wurtzite Al0.75Sc0.25N:Hf with 6.25% cation-site substitution and 2.08% of cation sites vacant for charge compensation, (0001) layer biaxially strained by +2%, one quasi-random Al32Sc12Hf3N48 structure, one polar domain
functional: r²SCAN+rVV10
remark: this method missed its lab check; functionals disagree widely
clamped-film piezoelectric coefficient d33,f along the film normal: 19.24 pm/V

amorphous Si3N4 with 4.3 NH2 and 4.3 NH per nm², reaction [C2H2N3]* + Mo(CO)6 → [C2H2N3]Mo(CO)5* + CO at a full inhibitor layer of 1,2,4-triazole (bound by triazole + NH2* → C2H2N3* + NH3; 3.4 per nm²), less one molecule per cell,, 1.16 nm² cell, gas at 10 Pa
functional: transition-state theory on HSE06-D3(BJ)//r²SCAN+rVV10
remark: not checked against measurements; its edge-sharing tetrahedra may be unusually reactive; one patch of a glass that a learned potential made; the slab has a lower form; with estimated vibrations
log10 of the net turnover frequency in s⁻¹ at 150 °C, neglecting competing reactions: -7.7
log10 of the net turnover frequency in s⁻¹ at 250 °C, neglecting competing reactions: -6.2
log10 of the net turnover frequency in s⁻¹ at 350 °C, neglecting competing reactions: -5.1